| Compound | Space group | Functional | Result |
|---|---|---|---|
| SrPdGa3 | Cmcm, no. 63 | DFT-r2SCAN | modulus of rigidity 41 GPa; Young's modulus of elasticity 104 GPa |
| Zr2AuZn | Pmmn, no. 59 | DFT-r2SCAN | max. atomic moment 0.51 μ_B; magnetization 0.26 T; absolute value of the spin polarization at E_F 22 %; ferromagnetic stabilization energy relative to the lowest competing magnetic order 6.5 meV per magnetic atom |